Simulation summary

Compound, Space group, Case, Functional, "d_NN(N), bulk, q = +1 [angstrom]", Löwdin atomic charge on N in the bulk (q = +1) [e]
SiC, P6_3mc, "Si-site N impurity at the basal 30° Shockley partial dislocation with C core, 4H polytype, Burgers vector 1/3⟨1-100⟩, line along ⟨11-20⟩, glide plane (0001), core structure: glide set, with its core atoms paired along the line, one defect per 12.3 Å of line", r²SCAN, 1.67, 0.05